Relaxed structures from a DFT study of an O vacancy near the interface of amorphous Al2O3 on SnO(001)

They can include metastable forms and reference structures, such as a clean host or a free molecule. Learned potentials proposed many of the starting structures, and made any amorphous part.

A periodic cell (Al100O245Sn96, charge +2), relaxed in HSE06+D3(BJ):
441
Lattice="10.7281 10.7281 0 -10.7281 10.7281 0 0 0 28.4067" pbc="T T T"
Sn -3.385 7.415 1.622
Sn 4.552 15.344 1.592
Sn 1.756 2.043 1.741
Sn 4.576 4.643 1.689
Sn -0.703 4.736 1.659
Sn 7.216 7.389 1.687
Sn 9.747 10.126 1.706
Sn -0.974 10.163 1.736
Sn -3.617 12.717 1.691
Sn 7.103 12.698 1.668
Sn 1.754 12.778 1.742
Sn -0.734 15.475 1.672
Sn 1.885 7.489 1.902
Sn -6.424 10.027 1.866
Sn 4.317 10.013 1.904
Sn 1.877 18.207 1.887
O -4.666 5.982 2.58
O -4.905 8.622 2.648
O -2.158 3.401 2.676
O -2.161 14.098 2.693
O 3.331 16.785 2.748
O -2.035 6.104 2.753
O 3.293 6.07 2.801
O 5.757 8.649 2.84
O -4.746 16.688 2.831
O -2.056 16.789 2.817
O 0.315 0.767 2.878
O 3.205 3.363 2.891
O 0.639 6.141 2.913
O -2.261 8.747 2.888
O 0.401 8.836 2.867
O 8.46 8.751 2.912
O -5.082 11.309 2.852
O 5.665 11.339 2.858
O -2.394 11.429 2.943
O 0.304 11.501 2.88
O 8.338 11.455 2.94
O -4.838 13.997 2.944
O 5.864 14.034 2.885
O 3.192 14.089 2.865
O 0.653 16.869 2.916
O 0.421 19.551 2.858
O 0.512 3.452 2.957
O -7.756 11.41 2.96
O 2.972 11.415 2.976
O 0.505 14.178 2.979
O -7.601 8.707 3.152
O 3.077 8.713 3.192
Sn -3.455 4.697 3.864
Sn -6.079 7.283 3.931
Sn -0.96 2.091 4.001
Sn 1.91 4.718 4.041
Sn -0.844 7.42 4.012
Sn -3.659 10.032 3.996
Sn 7.086 10.054 4.031
Sn -0.946 12.834 4.018
Sn 4.457 12.759 4.04
Sn -3.438 15.394 3.958
Sn 1.918 15.444 4.031
Sn -0.863 18.149 4.014
Sn 4.584 7.29 4.063
Sn -9.081 10.142 4.113
Sn 1.652 10.143 4.13
Sn -6.273 12.736 4.057
Sn 1.783 1.966 6.53
Sn -0.773 4.644 6.514
Sn 4.592 4.607 6.523
Sn -3.496 7.302 6.511
Sn 1.859 7.331 6.527
Sn 7.224 7.301 6.518
Sn -6.324 9.97 6.526
Sn -0.964 10.001 6.53
Sn 4.407 9.975 6.528
Sn 9.771 10.002 6.522
Sn -3.584 12.657 6.518
Sn 1.783 12.699 6.531
Sn 7.143 12.665 6.513
Sn 4.593 15.338 6.515
Sn -0.767 15.371 6.514
Sn 1.866 18.061 6.522
O 0.364 0.628 7.626
O -2.154 3.284 7.584
O 3.209 3.282 7.629
O -2.087 5.967 7.642
O 3.276 5.966 7.621
O -4.934 8.617 7.596
O 5.794 8.621 7.605
O 0.422 8.672 7.608
O -5.005 11.297 7.628
O 5.727 11.305 7.627
O 0.361 11.357 7.624
O -2.151 14.007 7.581
O 3.21 14.014 7.626
O -2.086 16.694 7.637
O 3.281 16.698 7.618
O 0.427 19.399 7.601
O 0.519 3.31 7.721
O -4.762 5.939 7.663
O 0.6 5.991 7.679
O -2.249 8.646 7.73
O 8.481 8.647 7.718
O -7.689 11.328 7.677
O -2.327 11.328 7.704
O 3.04 11.332 7.676
O 8.404 11.332 7.691
O -4.834 13.981 7.724
O 0.522 14.039 7.729
O 5.891 13.987 7.722
O -4.766 16.666 7.674
O 0.607 16.723 7.675
O -7.611 8.646 7.759
O 3.115 8.647 7.754
Sn -0.904 1.948 8.786
Sn -3.453 4.609 8.788
Sn 1.909 4.636 8.796
Sn -6.18 7.285 8.794
Sn -0.824 7.31 8.802
Sn 4.543 7.286 8.797
Sn -9.002 9.995 8.802
Sn -3.644 9.968 8.803
Sn 1.726 9.998 8.801
Sn 7.091 9.974 8.798
Sn -6.259 12.647 8.802
Sn -0.902 12.677 8.789
Sn 4.47 12.654 8.801
Sn -3.449 15.332 8.788
Sn 1.914 15.368 8.796
Sn -0.82 18.04 8.794
Sn -0.756 4.472 11.237
Sn -0.751 15.202 11.239
Sn 1.807 1.837 11.261
Sn -3.557 7.248 11.289
Sn 1.931 7.245 11.288
Sn 7.174 7.249 11.29
Sn -6.329 9.915 11.344
Sn -0.971 9.937 11.283
Sn 4.4 9.915 11.341
Sn 9.758 9.936 11.286
Sn -3.584 12.577 11.308
Sn 1.807 12.566 11.257
Sn 7.145 12.578 11.31
Sn -6.082 15.273 11.278
Sn 4.647 15.275 11.28
Sn 1.931 17.972 11.293
O -2.052 5.86 12.336
O -7.465 13.916 12.322
O 3.262 13.915 12.32
O -2.049 16.588 12.339
O 0.348 0.525 12.355
O -2.121 3.176 12.367
O 0.631 5.885 12.412
O 3.311 5.884 12.388
O 0.401 8.549 12.378
O -4.93 8.586 12.419
O 5.798 8.585 12.417
O -5.013 11.258 12.449
O 0.348 11.255 12.351
O 5.714 11.257 12.449
O -2.119 13.905 12.365
O 0.634 16.61 12.422
O 3.311 16.61 12.394
O 0.399 19.273 12.38
O 0.564 3.188 12.464
O -4.729 5.889 12.472
O -2.345 11.204 12.472
O 8.381 11.202 12.475
O -7.701 11.258 12.5
O 3.027 11.258 12.493
O -4.803 13.939 12.529
O 0.567 13.916 12.466
O 5.923 13.938 12.532
O -4.726 16.615 12.47
O -2.247 8.509 12.571
O 8.48 8.507 12.577
O -7.626 8.568 12.585
O 3.103 8.57 12.583
Sn -0.813 7.173 13.348
Sn -0.812 17.9 13.355
Sn 1.974 4.494 13.513
Sn 1.978 15.218 13.514
Sn -0.864 1.868 13.6
Sn -3.423 4.528 13.598
Sn -9.021 9.94 13.635
Sn -3.653 9.917 13.626
Sn 1.708 9.941 13.63
Sn 7.073 9.916 13.626
Sn -6.264 12.612 13.625
Sn -0.864 12.594 13.597
Sn 4.463 12.611 13.623
Sn -3.422 15.255 13.593
Sn -6.181 7.211 13.657
Sn 4.545 7.211 13.653
O -0.292 15.279 15.645
O -0.33 4.543 15.653
Al -0.411 6.504 15.891
Al -0.388 17.232 15.897
O 1.417 6.239 16.104
O 1.447 16.975 16.108
O -7.731 8.808 16.5
O 2.995 8.764 16.482
Al 1.272 4.515 16.56
Al 1.313 15.248 16.552
O 0.002 8.184 16.697
O 0.022 18.906 16.695
O -1.874 6.047 16.932
O -1.85 16.757 16.947
O 2.449 3.413 17.028
Al 1.773 7.697 16.989
Al 1.796 18.44 16.986
Al -1.285 4.373 17.127
O 2.511 14.186 17.07
Al -1.252 15.085 17.109
O 0.454 1.506 17.345
O 8.777 10.732 17.339
O 0.476 12.332 17.35
O -1.937 10.768 17.367
O -2.176 13.671 17.543
O -2.175 2.952 17.613
Al 3.776 9.744 17.639
Al -0.957 9.28 17.67
Al -6.939 9.787 17.654
O -5.104 14.728 17.7
O 5.727 14.739 17.7
Al -0.943 19.994 17.666
Al -8.659 12.67 17.825
Al -1.141 1.482 17.901
Al -1.113 12.237 17.919
Al 2.095 12.715 17.852
O -2.512 8.54 18.03
O 8.234 8.502 18.013
O -5.151 9.408 18.025
O 5.559 9.359 18.037
O -7.393 11.433 17.958
O 3.275 11.385 17.956
O 0.188 4.695 18.088
O 0.211 15.418 18.085
Al -3.486 10.224 18.246
Al 7.24 10.168 18.211
Al -3.869 13.698 18.287
Al -2.456 6.84 18.391
Al 6.876 13.678 18.402
Al -2.462 17.534 18.405
O -6.441 6.689 18.52
O 4.284 6.605 18.597
O 1.636 7.107 18.696
O 6.621 11.931 18.729
O 1.649 17.835 18.695
O -4.105 11.99 18.751
O -4.053 6.613 18.933
O -4.066 17.336 18.944
Al -5.073 5.124 19.034
Al -5.261 7.893 18.995
Al 5.431 7.865 19.042
Al -5.129 15.853 19.034
O -7.718 9.339 19.199
O 3.006 9.267 19.175
O -0.108 9.437 19.236
O -0.109 20.137 19.245
Al 0.408 5.914 19.388
Al 0.418 16.632 19.378
O -1.354 6.205 19.6
O 9.449 11.926 19.627
O -1.172 11.96 19.649
O -1.357 16.893 19.634
O -8.679 12.629 19.686
O 2.121 12.673 19.718
O -3.622 14.828 19.658
Al 3.146 16.882 19.706
O -3.738 4.056 19.831
Al 3.149 6.09 19.801
Al 2.943 10.992 19.841
Al 1.464 8.592 19.931
Al -7.754 11.044 19.893
O 7.572 10.071 20
O -3.139 10.164 20.025
Al 1.507 19.32 19.969
O 1.773 4.986 20.218
O 1.794 15.74 20.241
O 4.472 15.857 20.438
O 4.479 5.059 20.541
Al -1.285 10.083 20.476
Al 9.439 10.068 20.456
Al 6.335 11.491 20.488
Al -4.406 11.619 20.532
O -5.124 8.402 20.725
O 4.483 11.288 20.687
Al 1.912 3.265 20.782
O 0.451 7.309 20.803
O 5.591 8.321 20.783
O -6.235 11.476 20.755
O 0.458 18.004 20.816
Al 2.049 14.031 20.851
Al -0.901 1.999 21.091
O 1.815 10.025 21.091
Al -0.714 12.709 21.119
O 2.902 18.059 21.058
O 2.916 7.25 21.16
O -8.928 9.982 21.153
O -1.902 8.48 21.326
Al -3.364 14.625 21.344
O -1.901 19.152 21.342
Al -1.428 6.692 21.359
O 6.155 12.996 21.447
Al -1.318 17.428 21.368
Al 7.128 9.006 21.542
Al -3.602 9.057 21.543
O -4.538 13.21 21.49
O 0.4 3.043 21.59
Al -3.598 3.861 21.592
O 0.578 13.733 21.728
O 9.947 11.107 21.848
O -7.441 13.878 21.842
O -1.858 13.87 21.789
O 3.51 13.877 21.829
O -2.017 3.114 21.877
O -2.96 5.807 21.903
Al -6.356 7.891 21.899
O -0.75 11.099 21.894
Al 4.383 7.817 22.001
Al 4.547 12.491 22
O -3.057 16.353 21.979
Al 1.331 6.485 22.13
O 6.783 10.668 22.13
O -3.953 10.753 22.137
Al -6.172 12.709 22.118
Al 1.426 17.124 22.08
Al 4.28 15.551 22.226
O -0.276 5.58 22.316
Al 4.048 4.781 22.371
O -0.239 16.298 22.36
O -5.8 6.479 22.726
Al 2.057 9.549 22.741
O 4.963 6.351 22.794
Al -8.721 9.423 22.787
Al -0.737 3.888 22.909
O 2.574 15.991 22.903
O -6.958 9.147 22.982
O 3.795 9.158 23.012
Al -0.654 14.609 22.965
O 5.925 15.02 23.02
O 2.378 5.301 23.072
Al -4.068 6.384 23.129
O 6.846 8.249 23.13
O -3.916 8.292 23.126
O 1.379 7.964 23.219
Al -4.039 17.189 23.173
O 1.426 18.51 23.268
Al -0.294 0.551 23.537
Al -0.313 11.244 23.61
Al 7.33 11.306 23.639
O -6.437 11.731 23.581
O 4.293 11.754 23.581
O -5.761 14.567 23.585
Al -3.379 11.272 23.669
O -9.488 10.509 23.91
O 1.302 10.623 23.892
O -0.268 2.251 23.987
O -0.419 12.964 24.01
O -3.444 12.946 24.149
O 7.22 12.962 24.132
O -1.847 10.56 24.208
O 8.895 10.658 24.161
O -1.613 4.352 24.393
Al -6.094 9.821 24.355
Al 4.599 9.952 24.396
O -1.669 15.105 24.363
Al 2.598 15.499 24.618
Al 5.791 14.038 24.669
O 3.926 14.347 24.657
Al 1.909 5.256 24.783
O -3.578 6.62 24.817
O 6.354 10.373 24.841
Al -4.807 13.895 24.812
Al 1.388 7.64 24.928
Al -3.835 8.408 24.943
O -4.401 10.382 24.866
O -3.618 17.339 24.866
Al 6.889 8.441 24.962
Al 1.403 18.092 24.969
O 0.355 6.273 25.101
Al -7.102 12.156 25.147
Al 3.66 12.519 25.117
O 0.995 14.978 25.124
O -5.615 8.313 25.268
O 5.108 8.392 25.29
Al -2.408 2.932 25.424
O 2.851 6.607 25.409
Al -2.303 13.668 25.425
O 2.854 17.087 25.434
O -0.11 17.397 25.495
O 1.096 4.035 25.624
O -7.172 10.423 25.65
Al 0.43 13.246 25.599
Al 0.392 2.377 25.7
O 3.512 10.57 25.672
O -8.691 12.39 25.709
Al -0.702 15.729 25.722
Al -0.656 4.926 25.787
O 2.03 12.546 25.751
O -3.806 3.994 25.875
O 1.194 8.957 25.939
Al -9.165 10.585 25.88
Al 9.012 10.56 25.947
Al 1.602 10.735 25.912
O 5.226 12.733 25.892
O -5.636 12.766 25.908
O 1.367 19.526 25.882
Al -1.707 10.579 26.001
O -0.124 11.326 26.037
O -3.741 14.671 25.961
O -0.116 0.521 26.095
O 8.417 8.822 26.056
O -2.413 8.87 26.232
Al -3.676 5.665 26.282
Al -6.437 7.128 26.321
Al 4.282 7.209 26.327
Al 6.245 11.444 26.442
Al -4.502 11.458 26.448
O -2.801 11.904 26.437
O 7.94 11.867 26.434
Al -3.714 16.387 26.355
O -1.014 3.224 26.508
O -0.896 14.045 26.493
Al -1.186 18.231 26.708
O -1.931 5.984 26.794
O -2.019 16.661 26.868
O -5.145 6.21 26.996
O 5.484 6.162 26.971
Al -1.603 7.64 27.295
O 3.36 8.234 27.449
O -7.327 8.14 27.464
Al -6.904 9.89 27.481
Al 3.814 9.979 27.455
O -5.289 10.501 27.593
O 5.46 10.481 27.598
Al 1.534 8.645 27.701
O -8.654 10.301 27.716
Al 1.554 19.295 27.683
O 2.061 10.381 27.757
O -0.109 18.788 27.936
O -0.097 8.002 27.979

A periodic cell (Al100O245Sn96, charge +1, net moment 1 μB), relaxed in HSE06+D3(BJ):
441
Lattice="10.7281 10.7281 0 -10.7281 10.7281 0 0 0 28.4067" pbc="T T T"
Sn 4.528 4.614 1.721
Sn -0.79 4.704 1.69
Sn -3.578 7.344 1.719
Sn 7.142 7.343 1.699
Sn -1.034 10.087 1.723
Sn 9.691 10.091 1.736
Sn -3.641 12.67 1.73
Sn 7.081 12.662 1.718
Sn 4.521 15.335 1.716
Sn -0.794 15.437 1.691
Sn 1.738 2.021 1.781
Sn 1.74 12.746 1.754
Sn 1.821 7.444 1.876
Sn 4.29 9.981 1.895
Sn 1.793 18.179 1.895
Sn -6.449 9.974 2.056
O -2.188 3.335 2.744
O -2.191 14.06 2.735
O -2.133 6.023 2.829
O 3.227 6.024 2.833
O -2.134 16.746 2.836
O 3.216 16.765 2.826
O 0.298 0.731 2.894
O 3.175 3.325 2.94
O -4.819 5.933 2.875
O 5.913 5.926 2.869
O 0.566 6.107 2.923
O -5.045 8.611 2.902
O 5.7 8.608 2.862
O -2.341 8.703 2.935
O 8.391 8.702 2.922
O 0.34 8.786 2.863
O -5.092 11.285 2.931
O 5.646 11.292 2.887
O 0.288 11.459 2.861
O 3.175 14.064 2.933
O 0.554 16.837 2.933
O 0.336 19.517 2.895
O 0.485 3.412 2.976
O -7.765 11.365 3.026
O -2.413 11.397 2.99
O 2.956 11.385 2.99
O 8.323 11.396 2.985
O -4.871 13.968 2.971
O 5.855 13.975 2.955
O 0.48 14.144 2.972
O -7.713 8.688 3.199
O 3.022 8.684 3.176
Sn -0.975 2.05 4.034
Sn -3.486 4.624 3.985
Sn -0.915 7.379 4.022
Sn -0.962 12.776 4.024
Sn -3.483 15.363 3.987
Sn -0.937 18.105 4.035
Sn 1.854 4.701 4.059
Sn -6.217 7.223 4.099
Sn 4.51 7.266 4.078
Sn -3.655 10.007 4.09
Sn 7.039 10.002 4.056
Sn 1.607 10.101 4.113
Sn -6.29 12.733 4.114
Sn 4.429 12.701 4.081
Sn 1.85 15.419 4.058
Sn -9.156 10.106 4.153
Sn -0.803 4.615 6.529
Sn 4.561 4.581 6.547
Sn -3.549 7.269 6.54
Sn 1.817 7.303 6.541
Sn 7.178 7.27 6.539
Sn 4.373 9.942 6.547
Sn -0.991 9.976 6.542
Sn 9.73 9.975 6.549
Sn -3.604 12.631 6.543
Sn 7.122 12.629 6.538
Sn 1.764 12.666 6.546
Sn -0.803 15.343 6.532
Sn 4.56 15.301 6.546
Sn 1.814 18.03 6.547
Sn 1.762 1.939 6.552
Sn -6.354 9.942 6.554
O 0.34 0.603 7.645
O -2.173 3.254 7.609
O 3.235 5.939 7.637
O -4.978 8.588 7.635
O 0.381 8.648 7.629
O 5.75 8.589 7.633
O 0.342 11.331 7.639
O 5.702 11.269 7.649
O -2.172 13.981 7.61
O 3.235 16.665 7.636
O 0.379 19.375 7.636
O 0.502 3.285 7.74
O 3.19 3.254 7.658
O -4.807 5.904 7.702
O -2.13 5.941 7.653
O 0.56 5.966 7.704
O -2.294 8.616 7.736
O 8.432 8.616 7.741
O -7.71 11.299 7.705
O -5.025 11.269 7.652
O -2.345 11.302 7.73
O 3.018 11.3 7.702
O 8.38 11.303 7.732
O -4.855 13.953 7.748
O 0.503 14.012 7.74
O 3.19 13.98 7.659
O 5.872 13.951 7.747
O -4.807 16.635 7.705
O -2.13 16.668 7.657
O 0.559 16.694 7.709
O -7.655 8.615 7.775
O 3.073 8.616 7.774
Sn -0.923 1.924 8.808
Sn -3.478 4.576 8.81
Sn 1.88 4.611 8.815
Sn -6.226 7.253 8.819
Sn -0.865 7.285 8.814
Sn 4.501 7.257 8.819
Sn -3.669 9.942 8.824
Sn 7.054 9.942 8.825
Sn -9.036 9.969 8.823
Sn 1.694 9.97 8.819
Sn -6.279 12.62 8.826
Sn -0.919 12.65 8.807
Sn 4.448 12.617 8.825
Sn -3.478 15.306 8.812
Sn 1.88 15.337 8.816
Sn -0.867 18.011 8.819
Sn -0.766 4.462 11.245
Sn -0.766 15.19 11.246
Sn 1.792 1.814 11.266
Sn -3.573 7.227 11.304
Sn 1.923 7.226 11.287
Sn 7.156 7.228 11.307
Sn -0.996 9.932 11.286
Sn 9.732 9.931 11.292
Sn 1.792 12.543 11.264
Sn -3.6 12.559 11.331
Sn 7.128 12.559 11.33
Sn -6.08 15.244 11.29
Sn 4.647 15.243 11.288
Sn 1.922 17.952 11.288
Sn -6.347 9.885 11.359
Sn 4.38 9.885 11.362
O -2.054 5.853 12.348
O -7.471 13.884 12.322
O 3.258 13.883 12.321
O -2.054 16.581 12.35
O 0.323 0.519 12.363
O -2.129 3.167 12.373
O 0.631 5.873 12.416
O 3.309 5.857 12.378
O 0.382 8.542 12.351
O -4.949 8.557 12.439
O 5.778 8.557 12.442
O 0.321 11.249 12.354
O -2.129 13.894 12.375
O 0.63 16.6 12.417
O 3.308 16.585 12.378
O 0.384 19.27 12.359
O 0.559 3.178 12.469
O -4.731 5.856 12.484
O -7.725 11.227 12.506
O -5.036 11.229 12.464
O -2.368 11.193 12.497
O 3.002 11.228 12.507
O 5.691 11.23 12.465
O 8.36 11.194 12.499
O 0.559 13.906 12.468
O -4.731 16.584 12.486
O -7.646 8.537 12.6
O -2.266 8.5 12.578
O 3.081 8.537 12.604
O 8.463 8.499 12.584
O -4.812 13.91 12.563
O 5.916 13.91 12.562
Sn -0.815 7.172 13.345
Sn -0.814 17.897 13.35
Sn 1.974 4.475 13.507
Sn 1.975 15.201 13.508
Sn -0.874 1.861 13.611
Sn -3.427 4.511 13.617
Sn -9.043 9.916 13.639
Sn -3.671 9.895 13.642
Sn 1.681 9.917 13.639
Sn 7.056 9.896 13.646
Sn -6.284 12.585 13.64
Sn -0.873 12.587 13.609
Sn 4.444 12.586 13.64
Sn -3.427 15.237 13.619
Sn -6.201 7.179 13.67
Sn 4.525 7.18 13.673
O -0.226 4.588 15.62
O -0.225 15.301 15.636
Al -0.309 6.547 15.871
Al -0.311 17.262 15.875
O 1.525 6.289 16.055
O 1.523 17.007 16.058
O -7.636 8.825 16.434
O 3.076 8.858 16.4
Al 1.384 4.563 16.522
Al 1.383 15.286 16.537
O 0.109 8.225 16.65
O 0.114 18.942 16.658
O -1.77 6.082 16.905
Al 1.889 7.759 16.931
O -1.769 16.799 16.908
Al 1.886 18.467 16.944
O 2.58 3.488 17.017
O 2.602 14.242 17.038
Al -1.176 4.413 17.095
Al -1.174 15.129 17.114
O 0.567 1.603 17.281
O -1.826 10.794 17.312
O 8.895 10.796 17.288
O 0.565 12.385 17.32
O -2.071 2.999 17.573
Al -0.853 9.309 17.632
Al -6.847 9.806 17.593
Al 3.865 9.825 17.573
O -2.078 13.716 17.587
O -4.933 14.754 17.64
Al -0.842 20.047 17.623
O 5.832 14.789 17.662
Al -8.543 12.729 17.782
Al 2.189 12.768 17.815
Al -1.022 1.541 17.859
O 5.659 9.453 17.947
O -7.318 11.451 17.898
O 3.387 11.466 17.896
Al -1.021 12.267 17.895
O 0.299 4.744 18.048
O -2.413 8.559 17.953
O 8.328 8.571 17.955
O -5.063 9.42 17.979
O 0.302 15.469 18.065
Al -3.381 10.23 18.174
Al 7.345 10.246 18.161
O 4.348 6.773 18.408
Al -2.359 6.868 18.365
Al -3.764 13.715 18.355
Al 6.982 13.73 18.365
Al -2.356 17.606 18.356
O -6.341 6.701 18.488
O 1.725 7.156 18.632
O 1.752 17.859 18.648
O -4.012 11.965 18.682
O 6.721 11.991 18.686
O -3.975 17.401 18.834
O -3.954 6.648 18.905
Al 5.541 7.943 18.923
Al -4.979 15.908 18.941
Al -4.98 5.159 19.009
Al -5.173 7.914 18.962
O -7.642 9.35 19.122
O 3.051 9.355 19.092
O -0.028 9.448 19.207
O 0.001 20.19 19.193
Al 0.498 5.967 19.346
Al 0.508 16.685 19.361
O -1.133 1.258 19.578
O -1.266 6.219 19.576
Al 3.232 6.24 19.626
O -1.114 11.97 19.616
O -8.552 12.682 19.644
O -1.258 16.968 19.571
O 2.207 12.708 19.678
O -3.617 14.886 19.728
Al 3.243 16.907 19.68
O -3.638 4.096 19.798
Al -7.697 11.045 19.827
Al 3.018 11.041 19.803
Al 1.571 8.62 19.914
O 7.688 10.145 19.945
Al 1.595 19.342 19.919
O -3.044 10.126 19.964
O 1.896 5.08 20.157
O 1.89 15.777 20.214
O 4.593 5.258 20.344
Al -1.2 10.097 20.445
Al 9.543 10.108 20.417
Al 6.428 11.534 20.445
O 4.57 15.887 20.419
Al -4.284 11.5 20.455
O 4.567 11.338 20.634
Al 2.06 3.361 20.708
O -5.028 8.394 20.698
O 5.692 8.428 20.656
O -6.172 11.407 20.698
O 0.542 7.312 20.763
Al 2.109 14.059 20.815
O 0.563 18.051 20.769
Al -0.738 2.042 21.049
O 2.992 7.391 21.01
O 3.012 18.094 21.028
O -8.803 10.008 21.097
O 1.881 10.033 21.071
Al -0.727 12.754 21.091
O -1.797 8.477 21.311
O -4.38 13.067 21.3
Al -1.295 17.452 21.336
O -1.786 19.226 21.28
Al -1.31 6.697 21.351
O 6.246 13.042 21.413
O 0.569 3.095 21.545
Al -3.502 8.987 21.542
Al 7.231 9.038 21.487
Al -3.433 14.681 21.479
Al -3.472 3.888 21.557
O 0.607 13.77 21.638
O -7.17 14.041 21.614
O -1.874 3.154 21.809
O 10.073 11.147 21.796
Al -6.027 12.771 21.838
O 3.576 13.909 21.797
O -1.839 13.95 21.753
O -2.851 5.807 21.89
Al -6.251 7.91 21.883
Al 4.463 7.968 21.857
O -0.713 11.134 21.852
O -2.861 16.552 21.862
Al 1.489 6.456 22.045
Al 4.631 12.53 21.955
Al 1.512 17.16 22.037
Al 4.334 4.939 22.114
O -3.909 10.656 22.09
O 6.855 10.701 22.073
Al 4.351 15.576 22.206
O -0.138 5.604 22.33
O -0.129 16.343 22.296
O -5.73 6.494 22.723
O 5.01 6.535 22.662
Al -8.597 9.464 22.74
Al 2.089 9.501 22.72
Al -0.61 3.915 22.891
O 2.652 5.323 22.893
O 3.85 9.229 22.934
Al -0.585 14.665 22.864
O -4.785 15.015 22.923
O 2.644 16.019 22.891
O -6.81 9.216 22.97
O 6.028 15.062 23.005
Al -3.996 6.29 23.141
O -3.814 8.216 23.132
O 6.911 8.272 23.051
Al -3.992 17.135 23.082
O 1.477 7.87 23.205
O 1.552 18.554 23.223
Al -0.216 0.57 23.502
O 4.39 11.8 23.536
Al -3.337 11.192 23.615
Al -0.268 11.261 23.569
Al 7.39 11.325 23.59
O -6.106 12.65 23.581
O -9.369 10.593 23.806
O 1.344 10.614 23.827
O -0.196 2.287 23.882
O -0.346 12.992 23.929
O -3.321 12.873 24.022
O -1.79 10.535 24.135
O 8.96 10.68 24.086
O 7.294 12.977 24.097
O -1.604 4.371 24.316
Al 4.665 9.975 24.329
O -1.578 15.167 24.256
Al -4.797 13.831 24.417
Al -6.025 9.609 24.495
Al 2.62 4.885 24.627
O 4.007 14.371 24.633
Al 2.664 15.512 24.605
Al 5.871 14.044 24.662
O -3.552 6.531 24.848
O -4.402 10.35 24.805
O 6.418 10.383 24.792
O -3.578 17.368 24.776
Al 1.406 7.473 24.909
Al -3.709 8.318 24.934
Al 6.931 8.443 24.863
Al 1.484 18.119 24.918
Al -6.969 12.383 25.114
Al 3.731 12.532 25.076
O 1.066 14.993 25.131
O 1.06 4.296 25.172
O 5.137 8.401 25.222
Al -2.278 13.736 25.241
O -7.138 10.617 25.334
Al -2.324 2.945 25.39
O 2.848 6.486 25.391
O -0.073 6.702 25.436
O -5.508 8.207 25.372
O 2.908 17.098 25.442
O -0.037 17.428 25.429
Al 0.512 2.523 25.527
Al 0.469 13.247 25.531
O 3.592 10.602 25.604
O -3.756 14.695 25.65
Al -0.639 15.745 25.649
Al -0.643 4.996 25.674
O 2.078 12.547 25.662
O -8.599 12.56 25.673
O 1.395 8.915 25.809
Al -9.001 10.679 25.75
Al 1.671 10.719 25.795
O 1.524 19.588 25.778
O 0.001 0.538 25.931
O -3.728 3.961 25.891
Al -1.655 10.543 25.927
Al 9.115 10.573 25.867
O -0.064 11.294 25.938
O 5.295 12.732 25.865
O -5.48 12.837 25.912
O 8.477 8.842 25.971
O -2.258 8.785 26.052
Al -3.696 16.354 26.207
Al 4.319 7.197 26.257
O -0.858 3.276 26.409
Al -3.641 5.627 26.365
Al -6.405 7.065 26.411
Al 6.328 11.443 26.4
Al -4.471 11.475 26.407
O -2.762 11.804 26.415
O 8.036 11.873 26.388
O -0.9 14.041 26.378
Al -1.158 18.241 26.612
Al -1.112 7.493 26.689
O -1.986 16.659 26.759
O -1.935 5.916 26.863
O 5.527 6.149 26.881
O -5.153 6.093 27.058
O 3.433 8.227 27.408
Al 3.885 9.98 27.365
O -7.299 8.135 27.519
O -5.285 10.49 27.522
Al 1.613 8.67 27.592
O -8.538 10.351 27.635
O 5.523 10.487 27.558
Al 1.589 19.368 27.563
O 2.136 10.393 27.668
Al -6.832 9.854 27.809
O -0.059 18.851 27.808
O -0.022 8.098 27.886
